Q: What does PET-OMat-S (machine-learned potential) give for Ta3W6NbNi2 (Immm)?
A: The volume is 16.1 Å³ per atom.

Task: estimate the HLE17 result for Ca5NbO6 (C2/m) (+2.4% uniaxial strain along [100], other dimensions held).
Answer: theoretical band gap 0.00 eV